At the DFT (r2SCAN) level, orthorhombic Be1 Cd1 S1 Se1 [Pmn2_1, No. 31] shows a distance from beryllium to the furthest atom in its first coordination sphere of 2.316 Å.